Simulation summary

Formula; Space group; Functional; Result
Mg5PdAu2In2; P4/mbm; r²SCAN; "EFG Vzz (Au) -7.11 ×10²¹ V/m²; ηQ(Au) 0.99"
CaAu2Zn5; Immm; r²SCAN; "EFG Vzz (Au) 16.7 ×10²¹ V/m²; ηQ(Au) 0.82"
Nb3Rh2Au; P4/mmm; r²SCAN; "EFG Vzz (Au) -19.6 ×10²¹ V/m²; ηQ(Au) 0.00; Au NQCC (absolute value) 259 MHz; max. NQR freq. (Au) 129 MHz"
Ba3Au2Al9; Immm; r²SCAN; "EFG Vzz (Au) 16.8 ×10²¹ V/m²; ηQ(Au) 0.26; Au NQCC (absolute value) 222 MHz; max. NQR freq. (Au) 112 MHz"
FeNi2Au; Pmmm; r²SCAN; "EFG Vzz (Au) -9.55 ×10²¹ V/m²; ηQ(Au) 0.86; Au NQCC (absolute value) 126 MHz; max. NQR freq. (Au) 70.5 MHz"
Sc3PtC4; Immm; r²SCAN; "EFG Vzz (Pt) 2.77 ×10²¹ V/m²; ηQ(Pt) 0.58; ηQ(C) 0.13"
TiTaPt2; Cmmm; r²SCAN; "EFG Vzz (Pt) -14.8 ×10²¹ V/m²; ηQ(Pt) 0.07"
Ni2IrSe6; C2/m; r2SCAN+rVV10; "EFG Vzz (Ir) 11.2 ×10²¹ V/m²; ηQ(Ir) 0.17"
YbPt2; Fd-3m; r²SCAN; "EFG Vzz (Pt) -23.5 ×10²¹ V/m²; ηQ(Pt) 0.00"
Ti2NiOsSb2; I-42d; r²SCAN; "EFG Vzz (Os) 1.52 ×10²¹ V/m²; ηQ(Os) 0.00; Os NQCC (absolute value) 31.6 MHz; max. NQR freq. (Os) 15.8 MHz"
Sc3Rh2PtGa3; P-62m; r²SCAN; "EFG Vzz (Pt) 17.7 ×10²¹ V/m²; ηQ(Pt) 0.00"
Ca4PtZn3; Pmm2; r²SCAN; "EFG Vzz (Pt) -14.6 ×10²¹ V/m²; ηQ(Pt) 0.96"
SrAu4Sn; F-43m; r²SCAN; "EFG Vzz (Au) -23.0 ×10²¹ V/m²; ηQ(Au) 0.00; Au NQCC (absolute value) 304 MHz; max. NQR freq. (Au) 152 MHz"
Ca2Ni3IrGe4; P-4m2; r²SCAN; "EFG Vzz (Ir) -0.58 ×10²¹ V/m²; ηQ(Ir) 0.00"
NaGd2OsO6; P2_1/c; r²SCAN; "EFG Vzz (Os) 4.64 ×10²¹ V/m²; ηQ(Os) 0.60; Os NQCC (absolute value) 96.4 MHz; max. NQR freq. (Os) 51.0 MHz"
KNa3Au2Sb2; Pm; r2SCAN+rVV10; "EFG Vzz (Au) -42.4 ×10²¹ V/m²; ηQ(Au) 0.49"
FrNaHgF6; P312; r²SCAN; "EFG Vzz (Hg) 1.55 ×10²¹ V/m²; ηQ(Hg) 0.00; Hg NQCC (absolute value) 14.5 MHz; max. NQR freq. (Hg) 7.26 MHz"
Ba2PtZn; Amm2; r²SCAN; "EFG Vzz (Pt) 17.4 ×10²¹ V/m²; ηQ(Pt) 0.85"
Li2Pt3B; P4_332; r²SCAN; "EFG Vzz (Pt) -28.3 ×10²¹ V/m²; ηQ(Pt) 0.50"
ZrPd5Au2; Pbam; r²SCAN; "EFG Vzz (Au) -9.63 ×10²¹ V/m²; ηQ(Au) 0.17"
Sc3RhPdPtGa3; P-6; r²SCAN; "EFG Vzz (Pt) 41.9 ×10²¹ V/m²; ηQ(Pt) 0.00"
Fe6Co5Ir; Immm; r²SCAN; "EFG Vzz (Ir) 1.16 ×10²¹ V/m²; ηQ(Ir) 0.05; Ir NQCC (absolute value) 22.9 MHz; max. NQR freq. (Ir) 11.4 MHz"
C15 ScIr2; Fd-3m; r²SCAN; "EFG Vzz (Ir) -22.6 ×10²¹ V/m²; ηQ(Ir) 0.00; Ir NQCC (absolute value) 446 MHz; max. NQR freq. (Ir) 223 MHz"
LaIrAl3; I4mm; r²SCAN; "EFG Vzz (Ir) -0.78 ×10²¹ V/m²; ηQ(Ir) 0.00"